First-principles data

fragmentation SiH2CH3(a) → CH3(a) + SiH2(a) on (210)-oriented TiSi with silicon termination (axis convention b < c < a) / r2SCAN+rVV10//rev-vdW-DF2 (remark: not checked against measurements) / reaction energy (each species adsorbed separately): 0.67 eV
organosilicate glass (SiCOH) with one methyl group to each Si (modelled as Si22C22O33H66), one HCl molecule, at one cell's bottleneck, centred 1.96 Å from the nearest atom of the undisturbed glass, closest contact H to O 1.68 Å / r2SCAN+rVV10 (remark: not checked against measurements; the glass is a bond-switching model; one of the path's saddles is unconfirmed, so the barrier may be too low; a lower path may be missing) / barrier to permeation (highest point of the easiest path through the glass, relative to the free gas): 0.03 eV / barrier to diffusion (highest point of the easiest path through the glass, relative to the lowest site): 0.48 eV / zero-point correction to the barrier to permeation: 0.06 eV
the reaction TiH(NH)F* → TiH(NH)* + F* on N/Ti-terminated TiN(100) / optB88-vdW//rev-vdW-DF2 (remark: the same calculation in rev-vdW-DF2 missed its lab check) / activation barrier from the adsorbed reactant: 1.83 eV
pristine NiSi(010) in the Pnma setting with b as the smallest lattice parameter, surface Ni atom (bonded to 4 Si, and to O of the adsorbate; 0.1 Å above the adsorbate-free surface's top heavy atom) beside intact adsorbed acetic acid, surface coverage 0.89 nm⁻² / r2SCAN+rVV10 (remark: the thin slab distorts; the surface is metastable, as it has a lower form; at best metastable, as a reacted form is lower) / shortest bond length Ni-Si: 2.21 Å / longest bond length Ni-Si: 2.33 Å / bond length Ni-O (to the adsorbate): 2.07 Å
Be-doped antipolar orthorhombic Pbca Hf0.5Zr0.5O2 with 6.25% Be on the cation sites and 3.12% charge-compensating O vacancies on the O sites, stress-free, Hf15Zr15Be2O62 SQS supercell, one configuration / r2SCAN+rVV10 (remark: not checked against measurements) / theoretical band gap (counting any defect levels): 4.27 eV
amorphous In-Ga oxide (In:Ga = 3:1), In atom (bonded to 6 O; 2.49 Å from the defect) at interstitial H (charge -1; as a hydroxyl; nearest metals In at 2.5 Å, In at 2.5 Å, In at 2.8 Å, In at 3.0 Å and In at 3.1 Å) / r²SCAN (remark: not checked against measurements; a learned potential made the glass; it may ionize in a larger cell; metals trap two of the electrons, and in HSE06 such forms are almost never as stable as charge +1; includes a lasting rearrangement of the glass; without the cell's charged background, about 0.2 eV higher per unit of positive charge; with the core hole its sign may differ) / initial-state In 1s binding-energy shift (relative to its element's mean in the defect-free film): 0.10 eV / initial-state In 1s binding-energy shift (relative to the same atom without the defect): 0.49 eV
amorphous In2O3, O atom (bonded to 3 In; 3.37 Å from the defect) at an O vacancy holding two H (charge +2; as one H on metal and a hydroxyl; the missing O was bonded to 4 In; nearest metals In at 2.0 Å, In at 2.3 Å, In at 2.4 Å, In at 3.0 Å and In at 3.7 Å) / HSE06 on r2SCAN geometries (remark: such values missed their lab check; a learned potential made the glass) / quadrupole coupling C_Q of ¹⁷O: 3.43 MHz
clean Ru(0001), F atom (bonded to C; F-C 1.35 Å; one of 2 alike) of intact adsorbed hexafluorobutadiene, surface coverage 0.99 nm⁻² / RPBE ΔSCF on r2SCAN+rVV10 geometries (remark: not checked against measurements) / core-level F 1s binding-energy shift (relative to F bonded to C in gaseous C4F6, 1.31 Å from its heavy neighbour, after adding the adsorbate-free surface's work function): -3.76 eV
an O vacancy with added F near the interface of amorphous HfO2 on amorphous SiO2, 0.3 Å into the amorphous HfO2 from interface 1 / TASK (remark: one site in one model; shallow levels aren't counted; its depth differs with its charge) / stable charge with the Fermi level at the VBM of amorphous HfO2: 1 e / stable charge with the Fermi level at the CBM of amorphous HfO2: -1 e
HfBr4 on an initially clean (111) surface of Cu2O, adsorbed without dissociation, 0.81/nm² / r2SCAN+rVV10 (remark: partly dissociated, with a bond stretched by over 18%; the gap nearly closes, so it's sensitive to the cell and method; the surface is metastable, as it has a lower form; a bond of the surface opens) / net Bader charge on the adsorbate: 0.24 e / vacuum level shift on adsorption: 0.93 eV
polar dissociation of an isolated C6F14 molecule to CF3CF2CF2CF2CF2CF2⁺ and F⁻ by electron impact, parent molecule: perfluorohexane / r2SCAN-D4//ωB97X-D3(BJ) (remark: not checked against measurements) / thermochemical threshold energy at 0 K: 10.75 eV
β-ZrF4(-111), reaction Zr* + 4 F* + NH3(g) → Zr vacancy + ZrF4(NH3)(g) at a top Zr atom (originally bonded to 6 F), 1.80 nm² cell / HSE06-D3(BJ)//r2SCAN+rVV10 (remark: not checked against measurements) / overall reaction energy per atom removed: 1.42 eV
free-standing ZrO2 slab (parent phase: polar orthorhombic Pca21, orientation: (001), cation layers: 6), 1 HCl added per 27 Å² cell on each of the two surfaces, polar c axis, (+) and (−) faces those of the as-cut slab / r2SCAN on r2SCAN+rVV10 geometries (remark: not checked against measurements; the film left that phase as it relaxed, and what it became depends on the search; sensitive to the arrangement of H) / vacuum level at the polarization's positive face minus that at its negative face: -0.26 eV
silanol-terminated SiO2(101) in the α-cristobalite structure, αOH = 4.9 OH/nm² (single silanols only), reaction O-WCl4* + GeH4 → O-WHCl3* + GeH3Cl (ligand swap with a co-reactant; following O-H* + WCl5 → O-WCl4* + HCl; the grafted W is bonded to one O and one OH of the surface), cell cross-section 1.63 nm² parallel to the surface / r2SCAN+rVV10 (remark: not checked against measurements) / activation barrier (from the adsorbed state): 0.99 eV / transition-state energy (relative to the separated reactants): 0.70 eV / reverse barrier (from the adsorbed products): 0.61 eV
entrance-channel complex of the gas-phase MoCl5 + SiCl3 → MoCl4 + SiCl4 abstraction, triplet spin state / ωB97X-D3(BJ) / entropy at 298 K and 1 bar relative to the separated reactants: -161.4 J/(mol K) / total Hirshfeld charge on the first reactant's atoms: -0.01 e / net spin population on the first reactant's atoms: 1.00
In-Ga-Zn oxide (amorphous, 1:1:2 metal atomic ratio), Ga atom (bonded to 4 O; 3.44 Å from the defect) at an O vacancy holding one H (charge +1; as H on metal; the missing O was bonded to 2 In and 2 Zn; nearest metals Zn at 1.9 Å, In at 2.1 Å, In at 2.5 Å, Zn at 3.0 Å and Ga at 3.4 Å) / r²SCAN (remark: not checked against measurements; a learned potential made the glass; without the cell's charged background, about 0.2 eV higher per unit of positive charge; with the core hole its sign may differ) / initial-state Ga 1s binding-energy shift (relative to its element's mean in the defect-free film): 0.26 eV / initial-state Ga 1s binding-energy shift (relative to the same atom without the defect): 0.14 eV
gallium-doped ZrO2 in the polar Pca2_1 phase, Ga on 6.25% of cation sites with compensating V_O on 1.56% of O sites, σ = 0, one Zr30Ga2O63 SQS supercell, coherent polarization reversal with polar/spacer layer exchange / PBEsol (remark: not checked against measurements) / switching barrier: 30.1 meV per formula unit / energy of the reversed state relative to the start, with the dopants left in place: 21.6 meV per formula unit / spontaneous polarization (half the charge switched along c): 44.7 μC/cm²
aqueous conversion of [Zn(C3H5O3)(H2O)5]⁺ (octahedral, singlet, ligand bound by 1 carboxyl O, protonated at alcohol O) to [Zn(C3H5O3)(H2O)3]⁺ (trigonal bipyramidal, singlet, ligand bound by 1 alcohol OH and 1 carboxyl O, protonated at coordinated alcohol O), balanced by liquid water; ligand, in any protonation state: L-lactate / LC-ωPBE-D3(BJ)/SMD//B3LYP-D4 with no outer waters (remark: not checked against measurements) / standard Gibbs energy change at 25 °C: -9.8 kJ/mol
aqueous conversion of [Y(NH3)(H2O)7]³⁺ (square antiprismatic, singlet) to [Y(NH3)(H2O)6]³⁺ (capped trigonal prismatic, singlet), mass-balanced with liquid-phase water / r2SCAN-D4/SMD//B3LYP-D4 with no outer waters (remark: not checked against measurements) / standard Gibbs energy change at 25 °C: 13.3 kJ/mol
otherwise H-covered 4H-SiC(000-1) with bilayer steps, reaction C2H4(g) → C2H4* (addition to dangling bonds; one C atom bonds to each site) at an atom of a step's edge and the lower terrace's nearest (bare Si and bare C), 2.62 nm² cell / HSE06-D3(BJ)//r2SCAN+rVV10 (remark: not checked against measurements) / reaction energy (from the separated reactants to the product): -4.01 eV
[In(C5H7O2)(OH)(H2O)3]⁺ cation in water, octahedral, singlet, ligand bound by 2 carbonyl O; ligand, in any protonation state: acetylacetonate / ωB97M-V/SMD//B3LYP-D4 with 12 explicit outer waters / total intrinsic atomic orbital charge on the outer waters: 0.22 e
rhombohedral YOF (space group R-3m), H on O's site / HSE06 / distance from the H atom to its nearest neighbour, Y (charge -1): 2.25 Å / displacement of the H atom from the lattice site (charge -1): 1.88 Å
reaction acac* → CH3C(CH)O* + CH3CO* on Si-terminated CoSi2(111), acac: acetylacetonate / rev-vdW-DF2 (remark: not checked against measurements) / reaction energy (each species adsorbed separately): -0.50 eV
neutral Kr atom interacting with a neutral I atom in vacuum, zero of energy at infinitely separated atoms, lowest electronic state obtained / scalar-relativistic Hartree-Fock (remark: not checked against measurements) / interaction energy (0.3 Å apart): 11149.1 eV / interaction energy (0.35 Å apart): 7635.7 eV / interaction energy (0.4 Å apart): 5293.2 eV / interaction energy (0.45 Å apart): 3758.0 eV / interaction energy (0.5 Å apart): 2761.2 eV / interaction energy (0.6 Å apart): 1606.2 eV